## amorphous In-Ga-Zn-O (In:Ga:Zn = 2:3:1), O atom (bonded to 3 In and 1 Zn at 2.06 to 2.33 Å), defect-free, quenched sample 4
LAK on r²SCAN geometries results
remark: such values missed their lab check; a learned potential made the glass
¹⁷O quadrupole coupling C_Q (eQV_zz/h): 2.43 MHz

## HfSiO4 in I41/amd, interstitial N, in the lowest form on its migration path
HSE06 results
remark: not checked against measurements
charge-state +3 relaxation volume, Fermi level pinned to the valence band edge: 8.9 Å3
trace of the relaxation volume tensor for q = +3, EF at the CBM: 20.7 Å3